MnB4 [Pnnm], dilute Al solute / DFT (r2SCAN) (remark: it replaces Mn; with a chemical potential of -1.18 eV for the replaced atom) / heat of solution from its element: 1.94 eV
InAl₂As₃ [Cc, no. 9], point defect V_Al, site 4a at 0.0 0.25 0.5 / hybrid DFT (HSE06) (remark: further charges may be stable) / transition level above valence band (+1/-2): 1.04 eV / transition level below conduction band (+1/-2): 1.00 eV / transition level above valence band (-2/-3): 1.15 eV / transition level below conduction band (-2/-3): 0.89 eV
C₁₃H₂₀N₂O [P1̄, no. 2], point defect V_H, site 2i at 0.09 0.23 0.51, in equilibrium with the phases into which the crystal would decompose / r²SCAN+rVV10 with HSE06 band edges / formation energy with Fermi level in mid gap: 1.41 eV
LaMgPdGe₂(001) slab [I4̄m2, no. 119], top layer Ge, then La / DFT (r2SCAN) / work function: 4.7 eV
RhZn₅(103) slab [Immm, no. 71], top layer RhZn₅, then RhZn₅ / DFT (r2SCAN) / outer atoms move out from slab middle (Rh): -0.24 Å
MgSiAsP [I2₁2₁2₁, no. 24], point defect V_Mg / r²SCAN with HSE06 band edges (remark: further charges may be stable) / transition level above valence band (-1/-2): 0.70 eV / transition level below conduction band (-1/-2): 1.20 eV
Ce₂IrIn₈(001) slab [P4/mmm, no. 123], top layer CeIn, then 2 In and, on the other side, top layer 2 In, then CeIn / DFT (r2SCAN) / mean surface energy: 0.86 J/m² / mean tensile surface stress averaged over directions: 1.1 N/m
HfAu₄Zn(100) slab [C2/m, no. 12], top layer Au, then Au and HfZn / DFT (r2SCAN) / work function: 5.0 eV
Ba₂GeSb₄S₁₀ [P4₂/mbc, no. 135], point defect Ge_Sb, site 8h at 0.13 0.41 0 / DD-RSH-CAM / transition level above valence band (+1/-1): 0.89 eV / transition level below conduction band (+1/-1): 1.25 eV
Co₂FeAl₀.₇₅Si₀.₂₅ [Fm3̄m, no. 225], chemically disordered alloy / DFT (r2SCAN) / mean nearest neighbour distances (Co–Al): 2.45 Å / mean nearest neighbour distances (Co–Si): 2.41 Å
ordered In₀.₂₅Al₀.₇₅N [Cm, no. 8] / r²SCAN with HSE06 band edges / p type limit above valence band: 0.32 eV / n type limit below conduction band: -0.34 eV
Mg₂VN₃ [Cmc2₁, no. 36], vanadium self-interstitial / hybrid DFT (HSE06) (remark: further charges may be stable) / transition level above valence band (+4/+3): 0.65 eV / transition level below conduction band (+4/+3): 2.41 eV / transition level above valence band (+3/+2): 1.30 eV / transition level below conduction band (+3/+2): 1.76 eV / transition level above valence band (+2/+1): 1.79 eV / transition level below conduction band (+2/+1): 1.26 eV
CsCdP₃O₉ [Pnma, no. 62], point defect In_Cd / r²SCAN with HSE06 band edges / transition level above valence band (+1/-1): 5.00 eV / transition level below conduction band (+1/-1): 1.42 eV
SmAuAl [Pnma], (101) surface, ending in Sm2Au over Al / DFT (r2SCAN) / work function: 3.0 eV
m-ZrO₂, Fᵢ–Si_Zr pair / PBE0 (remark: the host may rearrange around Si_Zr–F_i(0); Si_Zr–F_i can rearrange into a lower defect; the host may rearrange around F_i(0); F_i can rearrange into a lower defect) / binding energy (positive if they attract) (Si_Zr(0) + F_i(0) → Si_Zr–F_i(0)): 0.80 eV
chalcopyrite CuInTe₂, point defect Te_In, in the growth that favours it most / r²SCAN+rVV10 with HSE06 band edges / formation energy with Fermi level in mid gap: 1.27 eV